Calculated properties

When Ge4 Ir1 in Ccce, no. 68 is calculated with DFT-r2SCAN, the unit-cell edge length a is 5.677 Å, the unit-cell edge length b is 10.64 Å, the lattice parameter c is 5.728 Å, the calculated density is 9.270 g cm⁻³, the mean nearest-neighbour distance is 2.536 Å and the shortest interatomic distance is 2.536 Å. We ran MACE-MPA-0 (machine-learned potential) on Nb2CrW2 in C2/m and found that its maximum zone-centre vibrational frequency of the computational cell is 245.6 cm^-1 and its ΔE_mix vs. C2/m Cr3W2 and C2/m Nb3W2 is 8.034 meV per atom. We ran vdW-DF3-opt2 on the (100) surface of LaAgCuGe2 in I-4m2 (4.3 Å film) (remark: doubtful: it includes the strain energy of another functional's geometry) and found that its specific surface energy is 1.27 J/m^2. We ran DFT-r2SCAN on strontium-site lanthanum in Al1 Sn3 Sr2 Zn4 in P-4m2, no. 115 (1/8 substitution) (remark: doubtful) and found that its density of states within about 0.4 eV of the Fermi energy is 0.215 states/eV per atom. When a neutral hafnium-site vacancy in Hf1 P3 Y2 in I4/mmm, no. 139 (30-atom cell, μi = μi(pure element)) is calculated with DFT-r2SCAN, the defect formation enthalpy ΔHf is 3.44 eV. We ran DFT-PBEsol on the (010) surface of Fe6PdNi5 in Cmmm (5.3 Å film) and found that its density of states within about 0.2 eV of the Fermi energy is 0.956 states/eV per atom, its electron spin polarization in an energy window around EF is -67.22 % and its highest spin moment of any atom is 2.977 Bohr magnetons. When scandium-site lead in Ga1 O6 Sc3 in R-3, no. 148 (1/12 substitution) is calculated with DFT-r2SCAN, the total spin magnetic moment of the cell is 1 Bohr magnetons and the highest spin moment of any atom is 0.196 Bohr magnetons. When Mo1 Pd1 Ta2 in P4/mmm, no. 123 is calculated with PET-OMat-S (machine-learned potential), the bulk modulus is 205 GPa.